Computed values

compound  symmetry  case  method  remark  result  expt.
HfZrSe4  P-3m1  +2% biaxial strain in the (0001) plane  PBE+D3(BJ)  -  elastic strain energy 7.431 meV per atom; average in-plane stress (tensile positive) 2.515 GPa  -
MgCr2S4  Fd-3m  under 5 GPa pressure  hybrid DFT (HSE06)  -  highest spin moment of any atom 3.096 Bohr magnetons  -
FeMn3Zn4  P4/mmm  -  DFT (PBEsol)  -  total magnetic moment per atom 1.30 μB/atom  -
GaB5N5Sb  P3m1  -  r2SCAN+rVV10  -  ρ 4.340 g/cm³; nearest-neighbor distance averaged over all atoms 1.731 Å; lattice parameter a 2.657 Å; c-axis length 19.75 Å; mean bond length between the Sb site and its 3 nearest neighbours 2.590 Å  -
PdCo3  Pm-3m  -  MACE-MPA-0 (machine-learned potential)  -  enthalpy of formation 0.07 eV per atom  -
HfO2  P4_2/nmc  -  PW91  -  calculated E_g 4.74 eV  HfO2 (amorphous): band gap = 5.7 eV (electron energy loss spectroscopy)
GaAl5P6  Cm  +3% equibiaxial strain in (100)  GLLB-SC  -  calculated E_g 2.29 eV  -
Ga4N3As  P3m1  uniaxially strained by +3% along [1-100], zero transverse strain  GFN1-xTB (tight binding)  -  elastic strain energy 5.340 meV per atom; axial stress under uniaxial loading (tensile positive) 3.566 GPa  -
cubic double perovskite Ba2CaMoO6  -  -  PET-MAD-S 1.6 (machine-learned potential)  -  shear modulus (VRH average) 66.29 GPa; polycrystalline Young's modulus (Hill) 167.0 GPa; C11 239.0 GPa; C12 54.49 GPa; C44 53.01 GPa; Voigt-Reuss-Hill Poisson ratio ν_VRH 0.260  -
RbAlSiO4  P6_3  -  SevenNet-l3i5 (machine-learned potential)  -  mean atomic volume 15.7 Å³ per atom  -
SbScSe2Te  R3m  -  PBE+D3(BJ)  -  mean atomic volume 26.2 Å³ per atom  -
FePt2Ni  Pmmm  -  SevenNet-l3i5 (machine-learned potential)  -  enthalpy of formation -0.17 eV per atom  -
PtNi3Al4  Pm  -  DFT (PBE)  doubtful: the result may have an error that comes from the set-up or the analysis  average distance from the Al site to its first coordination shell 2.544 Å  -
BaSrHf2O6  Fm-3m  -  PET-OMat-S (machine-learned potential)  without LO-TO splitting  maximum zone-center phonon frequency (no LO-TO splitting) 814 cm⁻¹  -
GeSi4C5  P3m1  -0.5% equibiaxial strain in (0001)  PET-MAD-S 1.6+D3(BJ) (machine-learned potential)  -  mean atomic volume 10.5 Å³ per atom  -
GeSi3O8  P3  under uniaxial strain of -1.6% in the [0001] direction  HSE06+D3(BJ)  -  calculated E_g 6.61 eV  -